Calculated properties

According to r²SCAN+rVV10, the band of the O-H stretch of hydrogen-bonded OH bonded to Si (the 3rd highest in wavenumber of 3 such; one mode per cell) at the reacting site after the step O-H* + Si(nPr)(OMe)3 → O-Si(OMe)3* + C3H8 on hydroxylated α-cristobalite SiO2(101) (single silanols, 4.9 OH/nm²) (in-plane cell area of 1.6 nm²) (remark: not checked against measurements; the product may have lower forms) has an IR intensity per cell with the field normal to the surface of 260 km/mol.
According to DD-r²SCAN, the C(O)–Si(Hf) center in monoclinic hafnium oxide (O site type: 4 × Hf at mean 2.20 Å, spin polarization 0 μB at q = 0 and 1 μB at q = -1) (remark: it has rearranged away from the named sites; one charge is never the lowest (negative U); a lower electronic state was found; one vibration describes it poorly; such values missed their lab check) has an electron–phonon coupling strength (Huang–Rhys factor) in charge state 0, from the geometry of charge state -1 of 41, an energy of the effective phonon mode at charge 0, 1D configuration coordinate for the 0/-1 transition of 47 meV, an electron–phonon coupling strength (Huang–Rhys factor) in charge state -1, from the geometry of charge state 0 of 75 and an energy of the effective phonon mode at charge -1, 1D configuration coordinate for the 0/-1 transition of 36 meV.
At the DD-RSH-CAM level, the Pt(i) defect in cubic ceria (remark: this charge state isn't settled) shows a shortest Pt–O bond length, q = +6 of 2.08 angstrom, a shortest Pt–O bond length, q = +5 of 2.02 angstrom, a shortest Pt–O bond length, q = +4 of 2.02 angstrom and a shortest Pt–O bond length, q = +2 of 2.03 angstrom.
According to LAK on r²SCAN geometries, an O atom (bonded to 2 In, 1 Ga and 1 Zn; to 1 In, 1 Ga and 1 Zn without the defect; 3.95 Å from the defect) at an O vacancy (charge +2; the missing O was bonded to 2 In and 1 Ga; nearest metals Ga at 2.3 Å, In at 2.5 Å, Zn at 2.6 Å, In at 2.9 Å and Zn at 3.2 Å) in a-InGaZnO4 (cooling rate 3 K/ps) (remark: such values missed their lab check; a learned potential made the glass; includes a lasting rearrangement of the glass) has a C_Q(¹⁷O) of -2.08 MHz.
According to transition-state theory on rev-vdW-DF2//r²SCAN+rVV10, the etch step (*Si)2(*SiH)Si• + COF2(g) → (*Si)2(*SiH)SiF + COF(g) (the dangling bond taking F from COF2) on H-terminated Si(100)-(2×1) (one H per dimer atom) (simulation cell of 1.18 nm²) (remark: r2SCAN+rVV10 missed its lab check on barriers; semilocal DFT tends to lower or remove radicals' barriers) has a log₁₀ of the barrier-crossing rate (s⁻¹ per free site) from the gas phase at 25 °C and 1 Torr of -8.5, a log₁₀ of the barrier-crossing rate (s⁻¹ per free site) from the gas phase at 250 °C and 1 Torr of -3.7, a log₁₀ of the barrier-crossing rate (s⁻¹ per free site) from the gas phase at 600 °C and 1 Torr of -0.8, a log10 of the rate constant in s⁻¹ for reaction from the adsorbed state at 25 °C of -1.1 and a log10 of the rate constant in s⁻¹ for reaction from the adsorbed state at 250 °C of 4.8.
At the HSE06 ΔSCF on r²SCAN geometries level, the Al(Si)–Ti(Si) center in β-silicon nitride in P63/m (charge -1, atom: Al with 4 N at 1.82 to 1.83 Å, part of the defect) (remark: such values missed their lab check, which had only other elements) shows an Al 2p core-level shift with respect to Al_Si in the -1 charge state of 0.03 eV.
At the LAK on r²SCAN geometries level, an In atom (bonded to 6 O; 3.31 Å from the defect) at an O vacancy holding two H (charge +2; as one H on metal and a hydroxyl; the missing O was bonded to 2 In and 2 Ga; nearest metals Ga at 1.8 Å, In at 2.4 Å, Ga at 2.4 Å, In at 2.4 Å and Ga at 3.4 Å) in amorphous In-Ga mixed oxide with a molar In-to-Ga ratio of 3:1 (remark: such values missed their lab check, which had only other elements; a learned potential made the glass) shows an indium-115 quadrupolar coupling C_Q of 133 MHz.
According to RPBE on rescaled rev-vdW-DF2 geometries, Ti_Ru in Ru(10-11) (site depth 0.3 Å) (remark: the same calculation in rev-vdW-DF2 missed its lab check on pure metals) has a substitution energy of Ti for Ru relative to bulk Ti and bulk Ru of -1.18 eV and an energy change on moving the impurity to this site from an equivalent site 4.4 Å below the surface of -0.14 eV.
At the HSE06 on r²SCAN+rVV10 geometries level, the polar Pca2₁ phase of Hf0.5Zr0.5O2 with 6.25 cat.% Mg and compensating vacancies on 3.12% of O sites ((001) film, equibiaxial strain 0%, one SQS realization (Hf15Zr15Mg2O62), lowest unconstrained path found for polarization switching in 32 f.u.) shows a theoretical band gap (at the transition state) of 5.71 eV.
At the DFT (PBEsol) level, a random distribution of Hf on the Ta sublattice of Ta (tantalum) in Im-3m (N_defects/N_sites = 3.0/100) shows a typical nearest-neighbour Hf–Hf separation of 4.74 angstrom, a typical shortest Hf–Ta distance for each Hf atom of 2.88 angstrom and a typical nearest-neighbour Ta–Ta separation of 2.82 angstrom.
According to r²SCAN on HSE06 geometries, the B(N) defect in h-boron nitride in P63/mmc (at the measured lattice, charge -1, spin 1/2, about C3v symmetry, nucleus: B with 3 B at 1.57 Å, part of the defect and with the most spin) has a ¹¹B quadrupolar coupling constant CQ of 4.44 MHz and a N↑ − N↓ in the atom's Voronoi cell of 0.437 electrons.
According to DFT (r2SCAN), a Ga atom (bonded to 4 O; 3.81 Å from the defect) at an O vacancy holding one H (charge -1; as H on metal; the missing O was bonded to 1 In and 2 Ga; nearest metals Ga at 1.7 Å, In at 2.0 Å, Ga at 3.0 Å, Ga at 3.5 Å and Ga at 3.5 Å) in amorphous In-Ga oxide (In:Ga = 1:1) (remark: not checked against measurements; a learned potential made the glass; it may ionize in a larger cell; metals trap two of the electrons, and in HSE06 such forms are almost never as stable as charge +1; includes a lasting rearrangement of the glass; without the cell's charged background, about 0.2 eV higher per unit of positive charge; with the core hole its sign may differ) has an initial-state ΔBE(Ga 1s) vs. the Ga mean in the defect-free film of 0.05 eV and a change in the atom's initial-state Ga 1s binding energy on introducing the defect of 0.04 eV.
At the DFT (r2SCAN) level, an O vacancy with added N near the interface of monoclinic HfO2(001) on amorphous SiO2 (0.6 Å into the amorphous SiO2 from interface 1) (remark: one site in one model; a metastable level in HSE06; the same calculation in HSE06 missed its lab check) shows a defect level (0/-1) measured from the valence band edge of monoclinic HfO2 of 1.53 eV.
At the hybrid DFT (HSE06) level, interstitial Ir in 4H-SiC in P63mc (4H polytype, charge 0, spin 1/2, about C1 symmetry, nucleus: C with 4 Si at 1.88 to 1.90 Å, 3.01 Å from the atom with the most spin) shows a smallest-magnitude principal component of the carbon-13 HFC tensor of 19.9 MHz, a principal ¹³C hyperfine coupling constant of intermediate magnitude of 20.0 MHz, a ¹³C hyperfine principal value Azz (largest in magnitude) of 27.8 MHz and a core contribution to A_iso(¹³C) of -2.21 MHz.
According to rev-vdW-DF2, a 5-layer MoS2 with stacking sequence AbA-BcB-CbC-BaB-AcA (stacking listed bottom to top, anions in uppercase) (remark: not checked against measurements; this method probably binds layers somewhat too strongly) has a binding energy per pair of adjacent layers of 22.69 meV Å⁻².
According to DFT (r2SCAN), substitutional N on an O site near the amorphous HfO2/amorphous InGaZn4O7 interface (1.7 Å into the amorphous HfO2 from interface 2, at a site bonded to 3 Hf, Fermi level at the VBM of amorphous InGaZn4O7, against N2 molecules and O2 molecules) (remark: one site in one model; includes a wider rearrangement of the stack; not checked against measurements) has an E_f (q = -1) of 6.24 eV.
At the transition-state theory on RPBE with PBEsol's prefactor level, a single Mn atom adsorbed at the B step edge (triangular microfacet) of Rh(111) (remark: the same calculation in r2SCAN+rVV10 missed its lab check on barriers) shows an intralayer hop rate per path on the terrace, 25 °C of 2.3e+10 s⁻¹ and an intralayer hop rate per path on the terrace, 100 °C of 5.8e+10 s⁻¹.
According to G0W0@ωB97X-D3(BJ)//ωB97X-D3(BJ), gaseous NbCl5(NMe3) (name: pentachloro(trimethylamine)niobium) (remark: not checked against measurements) has a binding energy of occupied level 19 counted down from the HOMO, degenerate levels counted once of 29.7 eV.
At the rev-vdW-DF2 + harmonic transition-state theory level, inward diffusion of N at the Mo(100) surface (the most weakly bound atom of an adsorbed layer of 10.1 N atoms/nm² (8 per cell), with the others left on the surface, from its most stable site up to 2.15 Å deep to that 2.15 to 4.3 Å deep) (remark: not checked against measurements) shows a log₁₀ rate constant (s⁻¹) at 200 °C of -6.9, a log₁₀ rate constant (s⁻¹) at 300 °C of -3.5 and a log₁₀ rate constant (s⁻¹) at 400 °C of -1.1.
At the r²SCAN+rVV10//rev-vdW-DF2 level, HfBr4 on Hf/N-terminated HfN(100) (remark: the same calculation in rev-vdW-DF2 missed its lab check on binding energies) shows an adsorption free energy in the harmonic approximation at 200 °C and 10 Pa of -3.70 eV, an adsorption free energy in the harmonic approximation at 300 °C and 10 Pa of -3.41 eV and an adsorption free energy in the harmonic approximation at 400 °C and 10 Pa of -3.13 eV.
At the ωB97X-D3(BJ) level, the gas-phase protolysis Ir(Me-amd)(CO)2 + HCl → IrCl(CO)2 + HMe-amd (HMe-amd: N,N'-dimethylacetamidine, Me-amd: N,N'-dimethylacetamidinate) shows an entropy of reaction at 298 K and 1 bar of 43.5 J/(mol K) and a reaction zero-point energy change ΔE_ZPE of 12.0 kJ/mol.
At the DFT (r2SCAN) level, a single additional Si atom in NiSi (nickel monosilicide) in Pnma (kick-out configuration on an Ni site) shows an Ω_rel (supercell size: 192 sites) of 18.7 Å³, a d_min(defect–Ni) of 2.18 angstrom and a Bader net charge of the silicon atom forming the defect of 0.24 e.
According to hybrid DFT (HSE06), N_O-H complex near the a-Al2O3/a-InGaZnO4 interface (6.6 Å deep in a-InGaZnO4, measured from interface 2) (remark: one site in one model; the passivant doesn't stay bonded at the defect) has a total spin magnetisation in charge state +3 of 1 Bohr magnetons and a largest Hirshfeld atomic magnetic moment, on N, in charge state +3 of 0.57 Bohr magnetons.
According to DFT (r2SCAN), the v(Cd)–v(Te) center in CdTe (cadmium telluride) (lowest formation energy configuration for each q) (remark: not checked against measurements) has a lowest diagonal component of the elastic dipole tensor in its principal axes, for charge state +2 and a Fermi level at the valence band edge (positive if it swells the crystal) of 3.4 eV, an elastic dipole tensor, middle principal component, q = +2, EF at VBM, positive if the defect expands the lattice of 6.1 eV and a maximum eigenvalue of the elastic dipole tensor Pij for q = +2 and EF = E_VBM (positive = expansive) of 9.0 eV.